Computed values

cubic AlGaMo6 in #200 | PBEsol | electronic density of states near the Fermi level (within about 0.2 eV) 0.441 states/eV per atom
monoclinic Al4Ni3 in #12, under uniaxial strain of -0.5% in the [001] direction | PBE | distance from Ni to its farthest first-shell neighbor 2.519 Å | mean strain normal to the load axis 0.268 %